DFT results

[RPBE//rev-vdW-DF2] the reaction Al(dmap)Cl2* → AlCl2* + dmap* on Al/Cu-terminated θ-CuAl2(101), dmap: 1-dimethylamino-2-propoxide (remark: this method puts whole depositions too far uphill): reaction energy with each species adsorbed separately = 0.62 eV